Simulation summary

Be15RuO16 (Cm, No. 8) by DFT-HSE06 → calculated band gap Eg 3.34 eV
Zn4O3S (I-42m, No. 121) by DFT-r2SCAN → formation energy -1.40 eV/atom
FeIr3(1 1 0) surface (I4/mmm, No. 139) by DFT-r2SCAN → electron work function 4.69 eV
RbMgAsO4·6H2O (Pmn21, No. 31) by HSE06+D3 → calculated minimum vertical gap between the valence and conduction bands 6.37 eV, bandgap calculated with spin–orbit coupling (SOC) 6.34 eV, density 2.45 g/cm³, signed distance to the hull of all other phases (positive above) -8 meV atom⁻¹